Relaxed structures from a DFT study of interstitial O near the interface of ZrO2/SiO2 on Si(001)

They can include metastable forms and reference structures, such as a clean host or a free molecule. Learned potentials proposed many of the starting structures, and made any amorphous part.

A periodic cell (H4O131Si122Zr33), relaxed in r2SCAN:
290
Lattice="10.8885 0 0 0 10.8885 0 1.0815 -0.3679 38.1182" pbc="T T T"
O 2.854 2.746 0.174
O 8.315 8.126 0.217
Si 4.035 3.871 0.312
Si 9.456 9.284 0.289
Si 1.996 7.058 0.407
Si 4.096 9.397 0.436
Si 1.59 1.753 0.451
Si 7.191 6.989 0.514
Si 7.508 1.809 0.585
Si 9.181 3.591 0.626
Si 2.824 0.065 1.634
Si 0.238 8.163 1.568
Si 8.482 0.036 1.738
Si 5.675 2.794 1.674
Si 3.029 5.476 1.748
Si 8.303 5.399 1.811
Si 5.629 8.213 1.766
Si 0.098 2.783 1.884
Si 4.271 1.39 2.996
Si 9.779 6.807 3.018
Si 1.528 9.545 3.022
Si 1.561 4.174 3.098
Si 7.032 9.589 3.07
Si 9.782 1.309 3.219
Si 6.927 4.117 3.179
Si 4.342 6.819 3.153
Si 5.628 0.042 4.407
Si 2.929 2.751 4.399
Si 2.911 8.204 4.41
Si 8.402 8.18 4.391
Si 0.257 -0.038 4.517
Si 8.348 2.721 4.464
Si 0.212 5.507 4.464
Si 5.646 5.48 4.556
Si 1.608 1.385 5.812
Si 6.981 1.378 5.806
Si 4.252 4.094 5.824
Si 9.734 4.105 5.799
Si 7.058 6.849 5.828
Si 1.567 6.861 5.806
Si 9.735 9.511 5.818
Si 4.285 9.556 5.787
Si 8.363 0.011 7.136
Si 2.952 0.031 7.185
Si 0.215 2.742 7.155
Si 5.637 2.744 7.163
Si 2.911 5.486 7.157
Si 8.394 5.463 7.188
Si 0.206 8.174 7.188
Si 5.662 8.204 7.161
Si 4.316 1.391 8.549
Si 9.718 1.374 8.501
Si 1.564 4.128 8.515
Si 7 4.096 8.523
Si 4.295 6.821 8.517
Si 1.571 9.541 8.526
Si 7.029 9.56 8.527
Si 9.746 6.821 8.562
Si 5.696 0.035 9.895
Si 11.058 -0.007 9.856
Si 8.349 2.72 9.878
Si 2.957 2.797 9.86
Si 5.65 5.459 9.888
Si 11.101 5.455 9.91
Si 2.953 8.191 9.884
Si 8.37 8.192 9.902
Si 1.565 1.394 11.099
Si 9.687 4.097 11.222
Si 1.588 6.831 11.247
Si 6.993 6.83 11.248
Si 4.358 9.545 11.227
Si 7.029 1.369 11.314
Si 4.319 4.115 11.298
Si 9.707 9.55 11.294
Si 2.973 0.1 12.426
Si 11.064 2.668 12.461
Si 2.968 5.522 12.634
Si 8.346 5.479 12.601
Si 11.111 8.186 12.606
Si 8.331 -0.028 12.728
Si 5.679 2.739 12.685
Si 5.685 8.189 12.665
Si 1.532 4.051 13.742
Si 1.675 9.619 13.767
Si 4.283 1.321 13.963
Si 9.789 1.337 13.956
Si 7.019 4.135 14.047
Si 9.736 6.831 13.967
Si 4.262 6.918 14.081
Si 7.005 9.492 14.192
Si 2.626 2.524 15.097
Si 10.944 5.198 15.104
Si 0.563 0.192 15.188
Si 8.732 2.988 15.208
Si 3.282 8.772 15.239
Si 5.859 5.764 15.35
Si 5.092 10.406 15.274
Si 8.242 7.857 15.501
O 1.571 1.397 15.647
O 9.848 4.1 15.708
O 7.061 6.773 15.803
H 0.845 5.825 16.187
O 3.061 3.345 16.432
O 8.159 2.222 16.532
O 11.196 10.24 16.58
H 5.36 -0.051 16.676
O 2.481 8.628 16.696
O 5.141 5.382 16.762
O 8.906 8.11 16.992
Si 1.284 9.35 17.544
Si 7.875 2.719 18.044
Si 2.589 3.394 17.979
O 6.474 3.53 18
O 10.025 5.924 18.022
O 1.07 3.997 18.094
Si 5.317 4.645 18.179
Si 9.785 7.515 18.232
O 11.228 8.247 18.253
O 9.237 3.479 18.526
O 2.655 1.905 18.578
O 3.823 4.21 18.674
Si 10.506 4.508 18.671
O 1.984 10.254 18.686
O 7.534 1.46 18.968
O 5.928 5.592 19.346
Si 2.07 0.748 19.523
O 9.021 7.756 19.67
O 0.572 1.231 19.934
O 6.673 10.08 20.006
O 10.74 4.747 20.245
Si 7.569 0.533 20.273
O 9.147 0.201 20.519
O 2.968 0.558 20.85
Si 6.389 5.191 20.852
Si 10.414 0.989 21.119
O 7.839 4.533 21.089
Si 9.22 7.994 21.269
Zr 5.995 8.81 21.348
O 5.315 4.131 21.485
O 7.089 1.243 21.637
O 6.382 6.649 21.58
O 10.414 8.93 21.64
O 3.293 5.733 21.746
O 10.043 2.38 21.928
Zr 9.724 4.436 21.853
O 4.158 8.216 21.975
O 9.342 6.581 22.114
O 7.874 8.588 22.075
O 2.872 3.126 22.188
Si 3.928 4.334 22.258
O 1.571 7.637 22.276
O 11.088 0.26 22.406
Si 3.05 7.146 22.479
O 5.339 10.328 22.594
Zr 3.197 0.997 22.764
O 11.312 4.766 23.186
Zr 0.72 9.205 23.215
Zr 7.604 6.625 23.406
O 2.616 9.955 23.38
Zr 6.598 0.894 23.533
O 4.891 1.954 23.642
O 1.663 1.756 23.823
O 3.892 4.54 23.919
O 6.483 4.989 23.909
O 8.882 4.872 24.001
Zr 10.458 1.51 24.051
O 8.442 2.007 24.08
O 3.394 7.151 24.131
Zr 1.876 3.787 24.209
O 5.928 7.605 24.161
Zr 4.486 9.193 24.226
Zr 10.489 6.011 24.772
O 8.802 7.456 24.841
O 11.505 7.839 24.804
O 6.398 10.152 24.85
O 10.633 10.579 24.862
Zr 5.057 5.906 25.099
O 3.884 0.242 25.235
Zr 7.561 3.653 25.166
O 11.018 3.037 25.34
O 1.436 5.447 25.503
O 6.616 1.691 25.609
Zr 4.53 2.228 25.824
O 2.71 3.018 25.988
O 5.61 3.987 26.066
O 3.711 8.702 26.086
Zr 2.173 7.272 26.159
O 6.852 6.127 26.395
Zr 6.944 -0.064 26.704
O 9.861 5.941 26.665
O 3.813 5.996 26.664
O 8.607 9.696 26.771
Zr 8.415 7.504 26.851
Zr 10.59 10.351 26.947
O 1.565 0.727 27.037
O 8.025 3.686 27.08
O 1.379 9.103 27.058
Zr 3.183 10.413 27.079
O 9.957 1.394 27.17
Zr 0.984 2.671 27.259
O 6.262 8.272 27.348
O 4.678 1.077 27.527
O 5.657 9.581 27.734
Zr 6.565 4.9 28.084
O 10.095 7.908 28.096
O 1.898 6.79 28.197
O 7.281 1.129 28.328
O 10.44 3.888 28.329
O 2.281 3.711 28.461
Zr 8.942 2.45 28.583
O 4.934 3.735 28.666
Zr 3.432 5.412 28.673
O 8.135 6.149 28.682
Zr 10.072 5.845 28.883
O 5.241 6.385 29.063
O 2.953 9.594 29.051
O 10.669 10.293 29.052
Zr 0.939 8.494 29.154
Zr 5.604 1.853 29.398
Zr 5.643 8.4 29.516
O 0.85 1.86 29.553
O 7.334 3.441 29.585
O 5.416 -0.248 30.067
O 3.675 1.536 30.06
O 11.106 6.961 30.294
Zr 2.3 2.971 30.395
O 7.321 8.331 30.436
O 9.236 1.817 30.492
O 2.811 5.115 30.539
Zr 10.888 0.46 30.796
Zr 3.575 10.415 30.767
O 9.583 4.634 30.919
O 4.425 8.484 31.116
O 1.033 9.383 31.07
O 5.846 2.52 31.456
Zr 7.929 3.238 31.603
O 1.931 0.899 31.842
O 1.047 3.685 31.928
Si 7.683 8.449 32.017
O 3.519 3.419 32.249
Si 10.572 4.52 32.179
O 7.086 4.948 32.258
O 9.16 7.905 32.251
Zr 11.16 7.913 32.331
O 9.872 0.046 32.502
O 2.413 7.235 32.476
O 7.434 9.971 32.485
Si 4.829 2.626 32.719
Zr 2.515 5.2 32.674
O 11.204 5.854 32.823
O 7.82 1.708 32.856
O 6.532 7.595 32.866
O 3.191 9.87 32.947
Si 8.391 0.232 33.132
O 4.238 1.154 33.11
Si 2.729 0.51 33.23
O 4.746 5.963 33.176
Zr 4.075 7.982 33.193
O 9.74 3.627 33.291
Si 6.395 5.966 33.266
O 5.434 3.335 34.06
O 11.164 8.742 34.139
O 1.901 0.803 34.547
O 2.408 5.219 34.639
O 7.186 5.877 34.69
O 8.227 0.054 34.755
Si 9.963 3.457 34.945
O 3.402 7.625 35.051
O 11.492 2.913 35.291
O 9.241 7.486 35.441
O 8.78 2.506 35.464
O 3.471 2.567 35.544
O 9.611 4.924 35.514
Si 5.102 2.815 35.583
Si 10.732 8.159 35.574
O 6.183 1.582 35.732
Si 1.939 1.988 35.664
Si 8.466 6.082 35.677
Si 2.417 6.468 35.665
Si 7.794 1.244 35.762
O 11.801 7.004 35.945
O 5.435 3.821 36.827
O 10.789 9.246 36.811
O 1.849 1.296 37.127
O 2.838 5.891 37.127
O 7.833 6.027 37.173
O 8.144 0.784 37.264
H 5.825 9.597 37.341
H 10.758 3.648 37.421
O 4.098 7.889 38.083

A periodic cell (H4O131Si122Zr33, charge -1, net moment 1 μB), relaxed in r2SCAN:
290
Lattice="10.8885 0 0 0 10.8885 0 1.0815 -0.3679 38.1182" pbc="T T T"
O 3.023 8.279 0.006
O 2.856 2.763 0.259
Si 4.034 3.891 0.302
O 8.315 8.139 0.309
Si 9.456 9.294 0.285
Si 2.001 7.064 0.368
Si 4.111 9.415 0.435
Si 1.587 1.763 0.453
Si 7.19 6.99 0.515
Si 7.512 1.821 0.567
Si 9.191 3.604 0.624
Si 2.832 0.076 1.647
Si 0.247 8.166 1.574
Si 5.682 2.807 1.684
Si 8.481 0.051 1.75
Si 8.308 5.4 1.827
Si 3.023 5.491 1.755
Si 5.631 8.221 1.78
Si 0.093 2.788 1.904
Si 4.278 1.401 2.998
Si 9.787 6.812 3.016
Si 1.533 9.549 3.022
Si 1.563 4.18 3.097
Si 7.036 9.595 3.072
Si 9.777 1.316 3.232
Si 6.93 4.122 3.189
Si 4.337 6.829 3.156
Si 5.631 0.047 4.418
Si 2.931 2.755 4.409
Si 2.91 8.211 4.425
Si 8.406 8.182 4.4
Si 0.257 -0.038 4.524
Si 8.346 2.726 4.485
Si 0.211 5.507 4.474
Si 5.641 5.485 4.564
Si 1.607 1.385 5.815
Si 6.981 1.376 5.817
Si 4.253 4.096 5.831
Si 9.735 4.107 5.809
Si 7.057 6.85 5.83
Si 1.568 6.859 5.812
Si 9.738 9.51 5.824
Si 4.287 9.56 5.793
Si 8.364 0.006 7.15
Si 2.95 0.03 7.195
Si 0.215 2.738 7.168
Si 5.634 2.742 7.176
Si 2.91 5.483 7.17
Si 8.39 5.462 7.199
Si 0.205 8.17 7.2
Si 5.662 8.202 7.172
Si 9.717 1.368 8.509
Si 1.563 4.123 8.523
Si 6.999 4.091 8.531
Si 4.297 6.817 8.524
Si 1.571 9.537 8.531
Si 7.031 9.552 8.535
Si 4.314 1.387 8.556
Si 9.744 6.816 8.569
Si 5.695 0.029 9.903
Si 11.055 -0.017 9.869
Si 8.345 2.712 9.891
Si 2.954 2.79 9.874
Si 11.096 5.446 9.92
Si 5.649 5.451 9.903
Si 2.951 8.185 9.894
Si 8.367 8.179 9.917
Si 1.562 1.384 11.105
Si 9.682 4.089 11.229
Si 1.585 6.822 11.248
Si 4.362 9.533 11.229
Si 7.026 1.358 11.323
Si 4.318 4.104 11.309
Si 6.995 6.815 11.264
Si 9.704 9.537 11.303
Si 2.975 0.089 12.432
Si 11.054 2.654 12.47
Si 2.961 5.511 12.64
Si 8.343 5.457 12.629
Si 11.106 8.168 12.617
Si 8.323 -0.044 12.738
Si 5.677 2.727 12.702
Si 5.686 8.18 12.676
Si 1.521 4.041 13.738
Si 1.679 9.601 13.756
Si 4.279 1.305 13.971
Si 9.783 1.315 13.959
Si 9.738 6.812 13.982
Si 7.018 4.107 14.074
Si 4.26 6.904 14.076
Si 7.003 9.477 14.206
Si 2.616 2.519 15.1
Si 10.943 5.176 15.129
Si 0.56 0.165 15.188
Si 3.277 8.752 15.242
Si 8.724 2.941 15.254
Si 5.09 10.394 15.289
Si 5.846 5.744 15.367
Si 8.248 7.84 15.527
O 1.56 1.381 15.613
O 9.845 4.067 15.684
O 7.056 6.758 15.769
H 0.859 5.803 16.195
O 3.039 3.368 16.402
O 11.19 10.192 16.547
O 8.17 2.15 16.554
H 5.363 -0.061 16.687
O 2.462 8.584 16.665
O 5.109 5.385 16.754
O 8.905 8.086 16.997
Si 1.278 9.316 17.545
O 6.471 3.518 17.885
Si 2.577 3.381 17.972
O 10.02 5.893 17.979
Si 7.858 2.69 18.075
O 1.059 3.983 18.059
Si 5.32 4.623 18.175
O 11.228 8.205 18.224
Si 9.782 7.475 18.258
O 2.655 1.867 18.483
O 9.235 3.459 18.478
O 3.824 4.181 18.648
O 1.995 10.242 18.63
Si 10.498 4.488 18.684
O 7.466 1.486 19.032
O 5.96 5.559 19.308
Si 2.096 0.735 19.491
O 9.028 7.725 19.668
O 0.601 1.226 19.878
O 6.695 10.037 19.977
O 10.743 4.737 20.23
Si 7.58 0.48 20.306
O 9.186 0.192 20.41
O 3.036 0.538 20.763
Si 6.42 5.16 20.833
O 7.857 4.464 20.995
Si 10.436 0.966 21.071
Si 9.217 7.964 21.29
O 5.331 4.104 21.431
Zr 5.973 8.78 21.351
O 4.12 8.12 21.497
O 3.261 5.673 21.641
O 6.427 6.606 21.552
O 10.409 8.909 21.631
O 7.152 1.119 21.706
O 10.047 2.351 21.869
Zr 9.712 4.398 21.87
O 2.901 3.083 22.094
O 9.338 6.531 22.082
O 7.887 8.553 22.079
Si 3.929 4.308 22.187
O 1.597 7.645 22.165
O 11.139 0.24 22.333
Si 3.089 7.147 22.289
O 5.339 10.23 22.626
Zr 3.236 0.98 22.707
O 11.324 4.743 23.119
Zr 0.776 9.177 23.178
O 2.69 9.93 23.31
Zr 7.607 6.617 23.415
Zr 6.626 0.78 23.632
O 4.903 1.861 23.579
O 1.714 1.743 23.771
O 3.908 4.52 23.841
O 8.886 4.792 23.945
O 6.487 4.979 23.914
O 3.484 7.18 23.92
Zr 10.502 1.49 24.017
O 8.467 1.915 24.076
O 5.928 7.617 24.076
Zr 1.901 3.78 24.157
Zr 4.471 9.204 24.316
Zr 10.482 5.962 24.735
O 11.515 7.817 24.748
O 8.84 7.391 24.794
O 10.817 10.592 24.8
O 6.363 10.059 24.945
Zr 5.029 5.913 25.049
Zr 7.521 3.555 25.128
O 3.895 0.207 25.306
O 11.036 3.039 25.271
O 1.456 5.439 25.417
O 6.564 1.656 25.581
Zr 4.52 2.217 25.815
O 2.699 3.066 25.935
O 3.6 8.615 26.033
O 5.6 4.008 26.059
Zr 2.093 7.242 26.19
O 6.76 6.293 26.389
O 8.789 9.72 26.458
O 3.753 5.981 26.608
O 9.97 5.931 26.654
Zr 8.495 7.54 26.859
Zr 10.636 10.415 26.893
Zr 6.891 10.457 26.895
O 8.018 3.725 27.013
O 1.594 0.785 27.072
O 9.987 1.449 27.108
O 1.376 9.117 27.093
Zr 1.004 2.693 27.221
Zr 3.219 10.373 27.151
O 4.471 1.375 27.607
O 5.136 9.762 27.686
Zr 6.557 4.994 28.002
O 7.217 8.663 27.951
O 10.12 7.874 28.137
O 7.233 1.088 28.242
O 1.853 6.797 28.219
O 10.414 3.856 28.345
Zr 8.886 2.429 28.493
O 2.262 3.774 28.459
O 4.936 3.917 28.721
Zr 3.46 5.477 28.669
O 8.185 6.059 28.662
Zr 10.115 5.822 28.872
O 5.232 6.585 28.896
O 10.614 10.323 29.024
Zr 0.886 8.533 29.184
O 2.792 9.715 29.183
Zr 5.571 1.904 29.322
Zr 5.731 8.551 29.354
O 7.294 3.412 29.53
O 0.865 1.874 29.584
O 5.457 -0.143 30.075
O 3.699 1.619 30.156
O 11.086 6.958 30.35
O 9.19 1.828 30.439
Zr 2.296 3.013 30.372
O 2.841 5.17 30.552
O 7.266 8.3 30.555
Zr 10.85 0.485 30.765
Zr 3.633 10.476 30.802
O 9.547 4.629 30.966
O 4.476 8.581 31.134
O 11.747 9.401 31.114
O 5.824 2.588 31.456
Zr 7.888 3.253 31.527
O 1.908 0.898 31.87
O 1.038 3.734 31.911
Si 7.622 8.476 32.09
Si 10.553 4.53 32.206
O 3.478 3.45 32.295
O 7.095 4.977 32.286
Zr 11.082 7.91 32.321
O 9.093 7.925 32.398
O 9.844 0.116 32.514
O 2.389 7.269 32.462
Zr 2.489 5.243 32.64
O 7.39 10.01 32.553
Si 4.803 2.661 32.704
O 7.794 1.77 32.877
O 11.168 5.86 32.877
O 6.483 7.631 32.99
O 3.19 9.894 32.997
Si 8.367 0.287 33.122
O 4.22 1.195 33.148
Zr 4.091 8.013 33.099
Si 2.711 0.528 33.236
O 4.726 5.962 33.175
O 9.777 3.618 33.347
Si 6.372 5.98 33.282
O 5.415 3.358 34.07
O 11.174 8.757 34.169
O 1.902 0.83 34.578
O 2.386 5.236 34.644
O 7.18 5.864 34.724
O 8.236 0.106 34.768
Si 9.974 3.48 34.97
O 3.425 7.657 35.053
O 11.491 2.934 35.381
O 9.25 7.495 35.519
O 8.792 2.55 35.555
O 3.473 2.587 35.627
Si 5.096 2.84 35.571
O 9.624 4.941 35.575
Si 2.441 6.507 35.621
Si 10.752 8.163 35.575
Si 1.94 2.009 35.675
Si 8.467 6.087 35.675
Si 7.795 1.283 35.759
O 6.184 1.625 35.784
O 11.833 7.044 36.022
O 5.424 3.845 36.845
O 10.775 9.263 36.836
O 2.87 5.901 37.11
O 1.85 1.304 37.157
O 7.83 6.034 37.196
O 8.125 0.787 37.279
H 5.844 9.617 37.349
H 10.807 3.697 37.451

A periodic cell (H4O131Si122Zr33, charge -2), relaxed in r2SCAN:
290
Lattice="10.8885 0 0 0 10.8885 0 1.0815 -0.3679 38.1182" pbc="T T T"
O 3.013 8.28 0
O 2.85 2.757 0.235
Si 4.027 3.888 0.319
O 8.303 8.139 0.285
Si 9.447 9.294 0.303
Si 1.991 7.068 0.39
Si 1.582 1.762 0.466
Si 7.18 6.993 0.529
Si 4.098 9.414 0.453
Si 7.501 1.819 0.589
Si 9.176 3.6 0.642
Si 0.234 8.167 1.569
Si 2.819 0.075 1.65
Si 5.67 2.807 1.683
Si 8.473 0.047 1.751
Si 8.294 5.404 1.829
Si 3.016 5.491 1.751
Si 5.621 8.219 1.784
Si 0.088 2.787 1.904
Si 4.268 1.4 3.006
Si 9.777 6.814 3.024
Si 1.522 9.547 3.028
Si 1.554 4.183 3.105
Si 7.026 9.597 3.081
Si 9.771 1.315 3.235
Si 6.919 4.121 3.194
Si 4.328 6.825 3.163
Si 5.619 0.046 4.418
Si 2.921 2.757 4.405
Si 2.901 8.208 4.421
Si 8.396 8.184 4.397
Si 0.249 -0.038 4.524
Si 8.338 2.724 4.479
Si 0.203 5.51 4.472
Si 5.634 5.485 4.564
Si 1.599 1.387 5.817
Si 6.971 1.378 5.818
Si 4.243 4.096 5.833
Si 9.726 4.107 5.808
Si 1.558 6.861 5.816
Si 7.05 6.851 5.833
Si 9.728 9.511 5.826
Si 4.276 9.558 5.796
Si 8.354 0.008 7.145
Si 2.941 0.031 7.191
Si 0.206 2.739 7.162
Si 5.626 2.743 7.171
Si 2.901 5.485 7.165
Si 8.383 5.463 7.194
Si 5.653 8.203 7.168
Si 11.084 8.172 7.196
Si 9.709 1.371 8.508
Si 1.554 4.125 8.521
Si 6.99 4.093 8.529
Si 4.287 6.818 8.524
Si 1.562 9.539 8.531
Si 7.022 9.554 8.534
Si 4.306 1.388 8.555
Si 9.736 6.817 8.569
Si 5.687 0.03 9.897
Si 11.046 -0.014 9.863
Si 8.336 2.714 9.883
Si 2.946 2.792 9.866
Si 11.088 5.448 9.915
Si 5.64 5.453 9.896
Si 2.943 8.187 9.888
Si 8.358 8.182 9.909
Si 1.553 1.388 11.102
Si 9.673 4.09 11.227
Si 1.576 6.823 11.247
Si 4.353 9.537 11.228
Si 7.018 1.362 11.319
Si 4.309 4.106 11.305
Si 6.986 6.818 11.259
Si 9.695 9.539 11.3
Si 2.966 0.093 12.421
Si 11.045 2.657 12.461
Si 2.954 5.513 12.634
Si 8.334 5.462 12.617
Si 11.099 8.172 12.609
Si 8.316 -0.04 12.731
Si 5.669 2.729 12.693
Si 5.677 8.181 12.667
Si 1.513 4.04 13.734
Si 1.671 9.608 13.753
Si 4.27 1.309 13.965
Si 9.775 1.321 13.957
Si 9.728 6.817 13.977
Si 7.011 4.112 14.067
Si 4.255 6.904 14.074
Si 6.996 9.479 14.199
Si 2.609 2.518 15.09
Si 10.932 5.178 15.114
Si 0.553 0.172 15.176
Si 8.716 2.949 15.239
Si 3.271 8.755 15.228
Si 5.08 10.394 15.276
Si 5.844 5.748 15.354
Si 8.238 7.844 15.517
O 1.555 1.384 15.62
O 9.835 4.074 15.69
O 7.049 6.762 15.779
H 0.844 5.805 16.185
O 3.035 3.366 16.399
O 11.18 10.203 16.544
O 8.162 2.164 16.551
H 5.347 -0.063 16.676
O 2.457 8.591 16.662
O 5.115 5.379 16.751
O 8.895 8.091 16.995
Si 1.27 9.324 17.53
O 6.46 3.509 17.916
Si 2.572 3.387 17.962
O 10.014 5.902 17.992
Si 7.857 2.692 18.069
O 1.054 3.988 18.064
Si 5.314 4.625 18.171
Si 9.776 7.487 18.25
O 11.222 8.217 18.224
O 2.649 1.878 18.492
O 9.228 3.465 18.487
O 3.816 4.189 18.646
O 1.984 10.247 18.626
Si 10.493 4.493 18.679
O 7.485 1.48 19.03
O 5.949 5.562 19.312
Si 2.085 0.738 19.483
O 9.03 7.738 19.671
O 0.589 1.228 19.879
O 6.691 10.043 19.985
O 10.736 4.733 20.232
Si 7.577 0.486 20.309
O 9.18 0.187 20.441
O 3.02 0.541 20.763
Si 6.409 5.16 20.832
O 7.847 4.466 21.008
Si 10.436 0.968 21.079
Si 9.21 7.966 21.292
Zr 5.966 8.778 21.346
O 5.32 4.104 21.436
O 4.11 8.124 21.498
O 3.251 5.677 21.646
O 6.413 6.604 21.558
O 7.136 1.132 21.705
O 10.395 8.914 21.658
O 10.045 2.35 21.881
Zr 9.707 4.401 21.866
O 2.887 3.089 22.099
O 9.332 6.531 22.083
O 7.876 8.548 22.081
Si 3.919 4.312 22.189
O 1.59 7.65 22.173
O 11.154 0.246 22.337
Si 3.082 7.152 22.293
O 5.342 10.223 22.629
Zr 3.218 0.984 22.702
O 11.315 4.745 23.125
Zr 0.772 9.182 23.189
O 2.689 9.934 23.319
Zr 7.6 6.615 23.415
Zr 6.617 0.783 23.63
O 4.888 1.854 23.579
O 1.71 1.748 23.784
O 3.9 4.523 23.845
O 6.479 4.979 23.919
O 3.479 7.184 23.924
Zr 10.497 1.495 24.021
O 8.878 4.795 23.951
O 8.461 1.914 24.08
O 5.924 7.615 24.087
Zr 1.893 3.784 24.164
Zr 4.468 9.208 24.323
Zr 10.474 5.965 24.739
O 8.831 7.392 24.797
O 11.509 7.821 24.757
O 10.809 10.596 24.804
O 6.358 10.063 24.95
Zr 7.514 3.557 25.132
Zr 5.023 5.914 25.054
O 3.893 0.204 25.321
O 11.029 3.04 25.279
O 1.449 5.442 25.422
O 6.555 1.661 25.579
Zr 4.512 2.215 25.82
O 2.692 3.071 25.942
O 3.595 8.615 26.039
O 5.593 4.009 26.064
Zr 2.087 7.244 26.199
O 6.754 6.293 26.395
O 8.783 9.723 26.463
O 3.747 5.982 26.612
O 9.963 5.934 26.657
Zr 8.489 7.541 26.863
Zr 10.631 10.417 26.901
Zr 6.884 10.457 26.902
O 8.011 3.727 27.017
O 1.589 0.786 27.076
O 9.982 1.45 27.116
O 1.371 9.12 27.101
Zr 0.999 2.694 27.231
Zr 3.213 10.372 27.162
O 4.469 1.378 27.613
O 5.129 9.762 27.696
Zr 6.551 4.995 28.007
O 7.211 8.665 27.954
O 10.114 7.877 28.141
O 7.229 1.092 28.244
O 1.85 6.801 28.226
O 10.408 3.86 28.348
Zr 8.882 2.432 28.502
O 2.257 3.777 28.464
O 4.931 3.92 28.725
Zr 3.455 5.478 28.679
O 8.178 6.062 28.667
Zr 10.108 5.825 28.882
O 5.227 6.587 28.902
O 10.607 10.326 29.029
Zr 0.878 8.535 29.195
O 2.783 9.724 29.195
Zr 5.568 1.907 29.332
Zr 5.724 8.552 29.366
O 7.289 3.414 29.535
O 0.86 1.877 29.584
O 5.459 -0.135 30.082
O 3.694 1.622 30.156
O 9.187 1.832 30.442
Zr 2.289 3.015 30.381
O 11.081 6.958 30.352
O 2.838 5.168 30.557
O 7.261 8.298 30.559
Zr 10.846 0.488 30.773
Zr 3.634 10.481 30.814
O 9.543 4.634 30.966
O 4.473 8.587 31.137
O 11.732 9.402 31.122
O 5.814 2.598 31.459
Zr 7.881 3.259 31.539
O 1.899 0.901 31.87
O 1.03 3.734 31.914
Si 7.617 8.474 32.097
Si 10.546 4.532 32.21
O 3.469 3.449 32.301
O 7.087 4.983 32.287
Zr 11.077 7.914 32.341
O 9.088 7.922 32.396
O 9.836 0.123 32.517
O 2.384 7.269 32.461
O 7.387 10.009 32.555
Si 4.796 2.662 32.713
Zr 2.483 5.243 32.656
O 7.783 1.768 32.868
O 11.163 5.862 32.879
O 6.476 7.633 32.995
O 3.176 9.894 32.994
Si 8.358 0.289 33.131
O 4.214 1.188 33.131
Zr 4.081 8.013 33.114
Si 2.701 0.53 33.241
O 4.72 5.963 33.177
O 9.764 3.621 33.346
Si 6.366 5.981 33.292
O 5.408 3.355 34.077
O 11.158 8.764 34.175
O 1.893 0.831 34.579
O 2.385 5.243 34.648
O 7.174 5.864 34.727
O 8.225 0.111 34.771
Si 9.964 3.481 34.976
O 3.413 7.659 35.047
O 11.484 2.934 35.37
O 8.778 2.55 35.543
O 9.239 7.496 35.509
O 3.463 2.587 35.611
Si 5.088 2.842 35.586
O 9.616 4.944 35.569
Si 2.433 6.51 35.639
Si 10.738 8.171 35.589
Si 1.932 2.007 35.686
Si 8.458 6.09 35.689
Si 7.787 1.283 35.775
O 6.175 1.62 35.78
O 11.82 7.043 36.007
O 10.768 9.264 36.843
O 5.418 3.845 36.85
O 2.86 5.911 37.117
O 1.844 1.302 37.159
O 7.821 6.035 37.201
O 8.124 0.792 37.285
H 5.836 9.617 37.367
H 10.775 3.68 37.457
